Computed values

[r²SCAN] PbGeO4 [Pbcn]: net magnetic moment μ = 0.00 μB per atom
[r²SCAN+rVV10] AlBeLiSe4Zn [Pc]: mean atomic volume = 21.1 Å^3/atom
[r²SCAN, against HSE06's band edges] Cu15Nb4S20Ta [R3m], Zr substitutional on Nb: acceptor CTL w.r.t. VBM = 0.16 eV, deepest defect level measured from the nearest band edge = 0.16 eV, acceptor PL peak energy = 2.48 eV, classical barrier for nonradiative carrier capture = 63.48 eV
[r²SCAN] Ga3MnNb11O36W [P1]: compression modulus = 98 GPa
[r²SCAN] cubic antiperovskite Ca3OSi, (1 1 0) face (remark: may be polar): surface energy per unit area = 1.50 J/m²
[r²SCAN+rVV10] AcN3W [R3c], (11-23) face (remark: may be polar): surface energy per unit area = 1.89 J/m²
[DFT-LDA] Ag2N5Ta6 [P-3m1]: compression modulus = 273 GPa
[HSE] Bi2Ge2O7 [Fd-3m]: theoretical minimum direct energy gap = 4.44 eV